compound & symmetry & case & functional & remark & result \\
\hline
cubic CV & Fm-3m & B at an interstitial site (B_i), p(B2H6) = p(H2) = 1 bar, assuming no compound formation & RPBE on rescaled r²SCAN geometries & not checked against measurements; run without spin, though r2SCAN would give the crystal moments & common logarithm of the equilibrium B-to-host atom ratio in solid solution at 100 °C -15.7; common logarithm of the equilibrium B-to-host atom ratio in solid solution at 400 °C -6.5; common logarithm of the equilibrium B-to-host atom ratio in solid solution at 800 °C -2.1 \\
cubic Al2Pt & Fm-3m & B at an interstitial site (B_i), B kicks out one Pt and occupies its site, B2H6 and H2 partial pressures of 1 bar each, neglecting compound formation & PBEsol on rescaled r²SCAN geometries & not checked against measurements; the lowest interstitial has a host atom off its site, which may take a high barrier to reach; in the undisturbed crystal it would dissolve less, bind to vacancies much more strongly and perhaps move faster; beyond the dilute limit, so only a formal value & common logarithm of the equilibrium B-to-host atom ratio in solid solution at 800 °C 0.8 \\
cubic AlMo3 & Pm-3n & B at an interstitial site (B_i), p(B2H6) = p(H2) = 1 bar, assuming no compound formation & PBEsol on rescaled r²SCAN geometries & not checked against measurements & common logarithm of the equilibrium B-to-host atom ratio in solid solution at 100 °C -26.1; common logarithm of the equilibrium B-to-host atom ratio in solid solution at 400 °C -11.9; common logarithm of the equilibrium B-to-host atom ratio in solid solution at 800 °C -5.3 \\
Ta & Im-3m & B trapped at a vacancy, vacancies in equilibrium, under 1 bar each of B2H6 and H2, if no compound forms & r²SCAN+rVV10 on rescaled r²SCAN geometries & not checked against measurements; beyond the dilute limit, so only a formal value & common logarithm of the equilibrium B-to-host atom ratio in solid solution at 800 °C -0.6 \\
cubic Au & Fm-3m & B–vacancy complex, equilibrated vacancies, P_B2H6 = P_H2 = 1 bar, provided no compound phase forms & r²SCAN+rVV10 on rescaled r²SCAN geometries & not checked against measurements & common logarithm of the equilibrium B-to-host atom ratio in solid solution at 100 °C -22.6; common logarithm of the equilibrium B-to-host atom ratio in solid solution at 400 °C -9.8; common logarithm of the equilibrium B-to-host atom ratio in solid solution at 800 °C -3.7 \\
hexagonal Si3Ti5 & P6_3/mcm & B at an interstitial site (B_i), p(B2H6) = p(H2) = 1 bar, assuming no compound formation & r²SCAN+rVV10 on rescaled r²SCAN geometries & not checked against measurements; beyond the dilute limit, so only a formal value & common logarithm of the equilibrium B-to-host atom ratio in solid solution at 100 °C 21.6; common logarithm of the equilibrium B-to-host atom ratio in solid solution at 400 °C 13.9; common logarithm of the equilibrium B-to-host atom ratio in solid solution at 800 °C 10.5 \\